Within r2SCAN+rVV10, the band of the Si-O stretch of O bonded to C and Si (mixed with the motion of the slab's own bonds; O-C stretch of CH3 bonded to O; 8 modes per cell) on OCH₃-terminated α-cristobalite SiO₂(101) (4.9 OCH₃/nm²) (1.6 nm² cell) (remark: such values missed their lab check in r2SCAN+rVV10; less sure, as it couples to atoms that were held) is found to have a harmonic wavenumber (intensity-weighted mean) of 834 cm-1 and a harmonic wavenumber with D in place of H of 798 cm-1. Within rev-vdW-DF2//r2SCAN+rVV10, SiH₂Cl₂ on Cl-terminated Si(111), all top-layer Si dangling bonds capped by Cl (coverage 0.87 per nm², intact) (remark: not checked against measurements) is found to have an adsorption energy (negative if bound) of -0.23 eV. Within r2SCAN-D4//ωB97X-D3(BJ), cleavage of the CF₂ICFI–F bond in gas-phase CF₂ICF₂I (parent molecule: tetrafluoro-1,2-diiodoethane) (remark: not checked against measurements) is found to have a bond dissociation energy at 0 K of 4.65 eV. Within rev-vdW-DF2, the reaction Mo(cyclo[CCHCHCHCH])(Cp)* → Mo(Cp)* + cyclo[CCHCHCHCH]* on Si-terminated tetragonal MoSi2(112) (remark: this method puts whole depositions too far uphill) is found to have a reaction energy (each species adsorbed separately) of -1.00 eV. Within r²SCAN, GaAs (F-43m) with Si on 1.56% of the As sites (3.4×10²⁰ cm⁻³) (periodic array of neutral dopants, at the undoped r2SCAN lattice) (remark: not checked against measurements) is found to have a theoretical change in the band gap from the dopants' lattice strain alone of 0.004 eV. Zr on Zn's site in wurtzite ZnO (P63mc) was studied in DD-RSH-CAM (remark: a further charge may be stable), where its highest stable charge equals 2 e and its lowest stable charge equals 0.00 e. The reaction H* → H(g) (desorption of a radical) at a surface N adatom on H-covered AlN(0001)-2×2 with N adatoms (1.00 nm² cell) was studied in RPBE//r2SCAN+rVV10 (remark: not checked against measurements), where its desorption energy equals 4.92 eV. Within HSE06, Si-doped tetragonal HfO₂ (P42/nmc) with 6.25% of the cation sites substituted (stress-free, one quasi-random Hf30Si2O64 cell) (remark: not checked against measurements; the tetragonal cell is distorted, and is tetragonal only on average; the cell is held, and may deform if free) is found to have a mean optical permittivity of 4.35. Within r2SCAN with HSE06 band edges + a hydrogenic model with r2SCAN's band mass, a S-on-As substitution in GaAs (remark: spin-orbit coupling matters here, and is left out; this method missed its lab check) is found to have a transition level above valence band (+1/0) of 1.35 eV and a transition level below conduction band (+1/0) of 0.01 eV. As measured, GaAs (F-43m) has a defect level below the conduction band of 6.1 meV (for S, shallow donor). substitutional Br on one Al site 2.8 Å below the Al-terminated RuAl(100) surface was studied in rev-vdW-DF2 (remark: this method missed its lab check on pure metals), where its substitution energy (Br taken from gaseous HBr minus ½ H2, Al returned to solid Al) equals 4.37 eV and its segregation energy (from the like site 5.8 Å deep, negative if this site is favored) equals 0.05 eV. TiO₂:Zr (rutile, 1 Zr_Ti in 8 f.u.) ((001) film at 0% biaxial strain, space group C2/m) was studied in PBEsol (remark: not checked against measurements), where its lowest zone-center optical phonon (24-atom cell, no LO-TO splitting) equals 30 cm-1 and its highest zone-center optical phonon (24-atom cell, no LO-TO splitting) equals 800 cm-1. the reaction Rh(acac)(cod)* → Rh(acac)* + cod* on Rh(111) (acac: acetylacetonate, cod: 1,5-cyclooctadiene) was studied in RPBE//rev-vdW-DF2 (remark: the path may rise further; only an estimate, as no saddle converged; the reactant is unbound in this method, so this means little), where its activation barrier from the adsorbed reactant equals 2.03 eV. The reaction [C2H2N3]* + Mo(CO)6 → [C2H2N3]Mo(CO)5* + CO at a full inhibitor layer of 1,2,4-triazole (bound by triazole + OH* → C2H2N3* + H2O; 2.7 per nm²) on amorphous Al2O3 with 7.2 OH per nm² (1.11 nm² cell, gas at 10 Pa) was studied in transition-state theory on optB88-vdW//r2SCAN+rVV10 (remark: not checked against measurements; an unconfirmed saddle; one patch of a glass that a learned potential made; the slab has a lower form; with estimated vibrations), where its log10 of the rate constant of the reaction from the adsorbed state in s⁻¹ (250 °C) equals -3.5. Within r2SCAN on r2SCAN+rVV10 geometries, the reaction Si-OH + HF → Si-F + H2O of one molecule with one Si-OH bond in a-SiO₂ (1 OH per 6 Si, Si₃₆O₇₅H₆ supercell) (at one 1.61 Å bond picked as typical, with the attacked Si bonded to 4 O, and the leaving O to 1 H and 1 Si at an angle of 124° to the bond) (remark: barely checked against measurements; the glass is a bond-switching model; probably about 0.2 eV too low, to judge by coupled cluster on molecules; the highest of 2 saddles) is found to have a transition-state energy (relative to the free gas and the empty glass) of 0.68 eV and an activation barrier (from the molecule's lowest state beside the bond) of 1.21 eV. Within harmonic transition-state theory on r2SCAN+rVV10//rev-vdW-DF2, the reaction CH3CH(CH3)NCHCNC(CH2)CH3* → CH3CH(CH3)NCHC* + CH3C(CH2)N* on Si-terminated NiSi2(111) (remark: the same calculation in rev-vdW-DF2 missed its lab check on barriers) is found to have a log10 of the forward rate constant in s⁻¹ (200 °C) of 1.9, a log10 of the forward rate constant in s⁻¹ (300 °C) of 3.8, a log10 of the forward rate constant in s⁻¹ (400 °C) of 5.2 and a log10 of the backward rate constant in s⁻¹ (300 °C, per site at unit coverages) of 3.5. Within RPA+rSE@PBEsol//r2SCAN+rVV10, H₂S adsorption on chlorinated rutile-phase TiO₂(110) (2.6 Cl_t and 2.6 Cl_br per nm²) (coverage 0.87 per nm², intact) (remark: not checked against measurements; depends on the slab's thickness) is found to have an adsorption energy (negative if bound) of -1.02 eV. A Ga atom (neighbours O at 1.90, 1.90 and 1.91 Å; H at 1.56 Å; nearest metal Ga at 2.92 Å; 1.56 Å from the defect) at an O vacancy holding one H (charge -1; as H on metal; the missing O was bonded to 1 In and 2 Ga; nearest metals Ga at 1.4 Å, In at 1.9 Å, Ga at 2.1 Å, In at 3.4 Å and Ga at 3.5 Å) in amorphous In-Ga-Zn oxide (In:Ga:Zn = 1:4:1) was studied in r2SCAN ΔSCF (remark: not checked against measurements; a learned potential made the glass; metals trap two of the electrons, and in HSE06 such forms are almost never as stable as charge +1; without the cell's charged background, about 0.2 eV higher per unit of positive charge), where its core-level Ga 2p binding-energy shift (relative to its element's mean in the defect-free film) equals -0.18 eV. Within r2SCAN+rVV10//rev-vdW-DF2, the surface reaction AlCl₂_ads → AlCl_ads + Cl_ads on single-crystal Ru(0001) (remark: this method puts whole depositions too far uphill) is found to have a reaction energy (each species adsorbed separately) of -0.49 eV. A Ga atom (bonded to 4 O; 3.38 Å from the defect) at an O vacancy holding one H (charge +1; as H on metal; the missing O was bonded to 2 Ga and 1 Zn; nearest metals Zn at 2.2 Å, Ga at 2.2 Å, Ga at 2.4 Å, Zn at 2.8 Å and Ga at 3.2 Å) in amorphous InGaZnO₄ was studied in r²SCAN (remark: such values missed their lab check; a learned potential made the glass), where its quadrupole coupling C_Q of ⁷¹Ga equals -15.5 MHz and its field-gradient asymmetry η equals 0.73. SiH₃ on clean Cu(111) (coverage 1.14 per nm², intact) was studied in RPBE, where its shortest bond from adsorbate Si to surface Cu equals 2.47 Å. Within DD-RSH-CAM, a Ti interstitial defect in m-HfO₂ (remark: a lower state may be missing; this method missed its lab check on levels) is found to have an emission width at 300 K (electron capture at charge +4) of 0.80 eV. Within r²SCAN, a C vacancy close to the SiO₂/4H-SiC interface, SiO₂ covering both polar faces of the 4H-SiC (0.6 Å into the 4H-SiC from interface 2, the C face, (000-1), of 4H-SiC against SiO2, at a site bonded to 4 Si, Fermi level at the VBM of 4H-SiC, against graphite) (remark: one site in one model; not checked against measurements) is found to have a formation energy (charge 0) of 4.47 eV, a formation energy (charge -1) of 6.94 eV and a formation energy (charge -2) of 9.71 eV. Substitutional Si in trigonal Te (#152) (in the growth that favours it most, with chemical potentials relative to the elements of -0.24 eV for Si and 0 eV for Te) was studied in r2SCAN+rVV10 with HSE06 band edges (remark: an unsure finite-size correction; not converged with the cell's size; not checked against measurements), where its formation energy with Fermi level at valence band top (charge 0) equals 1.72 eV. Within PBEsol + Boltzmann transport with electron-phonon scattering, ZrCl (#166) (remark: the same calculation in r2SCAN missed its lab check; without dispersion, so weakly bound layers or chains may lie too far apart; the lattice has imaginary phonons at 295 K in one or more functionals) is found to have a phonon-limited resistivity at 295 K (along a) of 151 μΩ cm, a phonon-limited resistivity at 295 K (along c) of 80300 μΩ cm, a phonon-limited resistivity at 295 K (from the conductivity's mean over directions) of 226 μΩ cm and an electron mean free path at 295 K, as ρλ over the phonon-limited resistivity of 2.26 nm.